We ran r2SCAN on Cd substituting for Sn (site 1 of 2) in ZrAg$_5$Sn$_2$ in Pmm2 (1 of 8 replaced) and found that its near-Fermi-level density of states (DOS, window half-width ≈ 0.4 eV) is 0.403 states/eV per atom.